Simulation summary

| Formula | Symmetry | System | experimental value | Method | Result |
|---|---|---|---|---|---|
| tetragonal Cs2AgPdBr5 | P4/mmm | element: Cs | - | PET-OMAD, harmonic (on a structure that the potential relaxed and DFT didn't) | wavenumber of the lowest-lying q = 0 optical phonon computed with an ML potential (negative for an unstable mode) 34 cm^-1; highest zone-centre mode wavenumber from an ML force field neglecting LO/TO splitting 240 cm^-1; phonon ω_min over cell-doubling q (ML potential, < 0 if imaginary) 22 cm^-1; imaginary soft-mode frequency from an ML potential (most negative value, 0 if none) 0 cm^-1; highest phonon wavenumber calculated with a machine-learning force field 244 cm^-1; MLIP-predicted mean phonon wavenumber 84 cm^-1 |
| hexagonal V2AlB2 | P-6m2 | - | - | DFT (PBE) | ρ_calc 4.62 g/cm^3; E_compound − E_competing phases 73 meV atom⁻¹; atomisation energy per atom 5.96 eV per atom; N(E_F) 0.49 per eV per atom |
| orthorhombic TlInI2 | Amm2 | - | - | r2SCAN, without spin-orbit coupling | conduction-band effective mass 0.26 mₑ |
| rhombohedral AgSbP2Se6 | R-3 | - | - | r2SCAN meta-GGA | ε_s 28 |
| orthorhombic PtBr2F | Immm | - | - | r2SCAN+rVV10 | minimum plasma energy over polarizations 1.58 eV; total solar absorptance of a smooth, flat surface 56 %; quasi-static Q_LSPR (−ε_1/ε_2) at 1550 nm 3.13; reflectance at 1550 nm 42 %; polarised reflectance contrast ΔR at 1550 nm 82 points |
| SrLa4Ti4O15 | P-3c1 | - | - | a fit to the RPA's screening (on r2SCAN's bands) | range-separation parameter 1.43 Å⁻¹ |
| rhombohedral NaSiP | R3m | - | - | DFT (PBE) | conduction-band effective mass 0.30 mₑ |
| hexagonal Th5Ge3 | P63/mcm | - | - | r2SCAN meta-GGA | average volume per atom 28 Å³/atom |
| cubic Zr4Tc3Pt | Im-3m | - | - | anisotropic Eliashberg theory in r2SCAN | superconducting transition temperature from anisotropic Eliashberg theory with the r2SCAN functional 0.0 K |
| rhombohedral Lu3N2 | R-3m | - | - | r2SCAN meta-GGA | maximum local magnetic moment 0.06 μB; saturation magnetisation μ_0M_s 0.09 T; spin polarization ratio at the Fermi energy (absolute value) 14 %; ferromagnetic stabilization energy relative to the lowest competing magnetic order 29 meV per magnetic atom |
| tetragonal ZrSnTe | P4/nmm | - | - | r2SCAN meta-GGA | 300 K resistivity of 8-nm-wide square nanowires calculated with the r²SCAN functional 82.5 uOhm cm |
| zinc-blende silicon carbide | - | - | density = 3.2 g/cm³ (β, powder), cohesive energy = 6.15 eV per atom (zincblende) | r2SCAN meta-GGA | ρ_calc 3.22 g/cm^3; E_compound − E_competing phases -299 meV atom⁻¹; atomisation energy per atom 6.44 eV per atom |
| rock-salt LaS | Fm-3m | - | density = 5.75 g/cm³ (293 K), cohesive energy = 281.16 kcal/mol, or 6.0961 eV per atom | r2SCAN+rVV10 | ρ_calc 5.63 g/cm^3; E_compound − E_competing phases -146 meV atom⁻¹; atomisation energy per atom 6.12 eV per atom; N(E_F) 0.57 per eV per atom |
| h-boron nitride | P63/mmc | - | density = 2.25 g/cm³ (hexagonal, theoretical) | r2SCAN+D4 | ρ_calc 2.31 g/cm^3; E_compound − E_competing phases -1248 meV atom⁻¹ |
| hexagonal Zr5CSb3 | P63/mcm | - | - | r2SCAN meta-GGA | ρ_calc 7.70 g/cm^3; E_compound − E_competing phases -11 meV atom⁻¹; atomisation energy per atom 5.74 eV per atom; N(E_F) 0.69 per eV per atom |
| cubic silver arsenate | P-43n | - | density = 6.657 g/cm³ | r2SCAN meta-GGA | ρ_calc 6.64 g/cm^3; E_compound − E_competing phases 9 meV atom⁻¹; atomisation energy per atom 3.60 eV per atom |